Simulation summary

Migration of the titanium vacancy in BiCo2Ti8 (space group C2/m) (path: the easiest) was studied in r²SCAN on a learned potential's paths, where its migration energy ΔEm equals 0.26 eV.

Within r2SCAN, the selenium–vacancy pair moving on the arsenic sublattice in ordered zinc-blende In0.5Ga0.5As (+2 charge state) (remark: The guest and the vacancy have formal charges of one sign, so they may repel, and be kept together only by the definition; this method missed its lab check) is found to have a migration energy barrier Em within the (0 0 1) plane of 2.46 eV.

Within r²SCAN on a learned potential's paths, Zn_{i} migration in cubic zinc sulphide (ion charge: 2, path: the easiest) is found to have a migration energy ΔEm of 0.68 eV.

Within r2SCAN, Co_{i} migration in silicon (neutral, unpaired electrons: 1) is found to have an E_mig for 3D diffusion of 0.25 eV.

Al_{i} migration in hexagonal lanthana (+3 charge state) was studied in r2SCAN (remark: The lowest form distorts the whole of the smaller supercell, so paths through it had only the larger one's lighter search; The lowest form's or the saddle's largest moves, in the smaller cell and then in HSE06, add up to over 0.8 Å, so HSE06's value is less sure), where its 2D migration barrier in the (0 0 1) plane equals 1.31 eV and its upper limit on E_mig for 3D diffusion equals 2.86 eV.

Within RPA+ on HSE06's orbitals, migration of the oxygen vacancy in rock-salt strontia (+2 charge state) (remark: not checked against measurements) is found to have a single-hop diffusion barrier at the shortest hop distance of 3.65 Å of 1.70 eV.

Within CCSD(T) embedded in RPA+, migration of the oxygen vacancy in rutile germania (+2 charge state) (remark: not checked against measurements) is found to have an Em (second-shortest jump, 2.68 Å) of 1.73 eV.

Within HSE06 on a learned potential's paths, migration of the magnesium vacancy in corundum-type Ta2Mg4O9 (space group P-3c1) (ion charge: 2, path: the easiest) is found to have a migration energy ΔEm of 1.17 eV.

Within HSE06, Ti_{i} migration in hexagonal boron nitride (+2 charge state, unpaired electrons: 2) (remark: this method missed its lab check) is found to have a migration energy barrier Em within the (0 0 1) plane of 0.95 eV.

Within HSE06 on a learned potential's paths, migration of the fluorine vacancy in S-FAP (space group P6_3/m) (ion charge: -1, path: the easiest) is found to have a migration energy ΔEm of 0.50 eV.

Within HSE06, Co migration by the interstitial mechanism in Si2N2O (space group Cmc21) (orthorhombic, charge 0, unpaired electrons: 1) is found to have an Em along [0 0 1] of 0.53 eV.

Ga migration by the interstitial mechanism in InP (zinc-blende, charge +3) was studied in RPA+ on r²SCAN's orbitals, where its barrier to long-range migration in 3D equals 1.40 eV.

As_{i} migration in zinc(II) oxide (+3 charge state) was studied in HSE06 (remark: In r2SCAN a form with the displaced host atom further from the guest, or the host further rearranged, lies up to 0.4 eV below the lowest compact form), where its 2D migration barrier in the (0 0 1) plane equals 1.05 eV.

Within HSE06, Pd_{i} migration in gallium antimonide (neutral) is found to have an E_mig for 3D diffusion of 0.32 eV.

Migration of the copper vacancy in blossite (copper(II) pyrovanadate) (ion charge: 2, path: the easiest) was studied in r²SCAN on a learned potential's paths, where its migration energy ΔEm equals 1.10 eV.

Migration of the oxygen vacancy in CaFe2O4-type La2BaO4 (ion charge: -2, path: the easiest) was studied in HSE06 on a learned potential's paths, where its migration energy ΔEm equals 0.37 eV.

The nitrogen–vacancy pair moving on the oxygen sublattice in garnet Y3Al5O12 (+1 charge state) was studied in RPA+ on r²SCAN's orbitals (remark: this method missed its lab check), where its barrier to long-range migration in 3D equals 1.56 eV.

Within HSE06 on a learned potential's paths, Se_{i} migration in ordered Cd0.25Zn0.75Se (space group P-43m) (path: the easiest) is found to have a migration energy ΔEm of 0.17 eV.

Ag_{i} migration in 3C-silicon carbide (+1 charge state) was studied in HSE06 (remark: this method missed its lab check), where its barrier to long-range migration in 3D equals 1.14 eV.

Hf migration by the vacancy mechanism in AlAs (space group F-43m) (zinc-blende, on Al's site, paired with a vacancy of Al, charge -2) was studied in HSE06, where its E_mig for 3D diffusion equals 1.89 eV and its highest transition state energy for dopant hopping equals 0.52 eV.

Zn migration by the interstitial mechanism in ZnIn2SnO6 (space group R3) (charge: 2, path: the easiest) was studied in r²SCAN on a learned potential's paths, where its migration energy ΔEm equals 1.38 eV.

Within RPA+ on r²SCAN's orbitals, Cl_{i} migration in zinc-blende boron arsenide (+1 charge state) (remark: this method missed its lab check) is found to have a barrier to long-range migration in 3D of 1.63 eV.

Within r2SCAN, Ru_{i} migration in polar orthorhombic hafnia (+1 charge state, unpaired electrons: 1) (remark: this method missed its lab check) is found to have an Em along [0 0 1] of 2.44 eV.

Within HSE06 on a learned potential's paths, migration of the strontium vacancy in RhSmSr3O6 (space group R-3c) (ion charge: 2, path: the easiest) is found to have a migration energy ΔEm of 1.58 eV.

Within r²SCAN on a learned potential's paths, migration of the nitrogen vacancy in ordered In0.5Al0.5N (space group Pna2_1) (ion charge: -3, path: the easiest) is found to have a migration energy ΔEm of 1.81 eV.

Within r²SCAN+rVV10 on a learned potential's paths, In_{i} migration in ordered InSb0.25As0.75 (space group P-43m) (path: the easiest) is found to have a migration energy ΔEm of 0.50 eV.

Within r²SCAN on a learned potential's paths, migration of the cobalt vacancy in Co4PrB (space group P6/mmm) (path: the easiest) is found to have a migration energy ΔEm of 1.35 eV.

Ga_{i} migration in orthorhombic yttrium trifluoride (+1 charge state) was studied in r2SCAN, where its Em along [0 1 0] equals 0.64 eV and its upper limit on E_mig for 3D diffusion equals 1.26 eV.

Pt migration by the interstitial mechanism in Al2O3 (space group R-3c) (corundum, charge 0) was studied in r2SCAN (remark: r2SCAN's barrier changed by +0.32 eV from the smaller supercell to the larger, so it may not be converged in the cell's size), where its E_mig for 3D diffusion equals 1.25 eV.

Within r2SCAN, the chlorine–vacancy pair moving on the oxygen sublattice in zircon-type hafnium orthosilicate (+3 charge state) is found to have an E_mig for 3D diffusion of 3.32 eV and a highest transition state energy for dopant hopping of 3.21 eV.

Within r2SCAN, Ge migration by the interstitial mechanism in C (space group Fd-3m) (diamond-cubic, charge 0, unpaired electrons: 2) (remark: If the spin changes on the way, to 0 unpaired electrons, the barrier in r2SCAN could be as low as 7.22 eV, or lower if opposite spins part; If the spin changes on the way, to 0 unpaired electrons, the barrier in HSE06 could be as low as 7.20 eV, or lower if opposite spins part) is found to have an E_mig for 3D diffusion of 7.82 eV.

Within r2SCAN, the copper–vacancy pair moving on the aluminum sublattice in aluminum is found to have an E_mig for 3D diffusion of 0.66 eV, a highest transition state energy for dopant hopping of 0.66 eV, a Qd of 1.42 eV, a single-vacancy formation energy of 0.79 eV and an Eb (solute–vacancy, positive = attractive) of 0.04 eV. As measured, Al (fcc, Fm-3m) has an activation energy of diffusion of 1.3096 eV (for Cu).